When NbW2S6 (Cm) is calculated with rVV10, the V/N is 18.9 Å3/atom.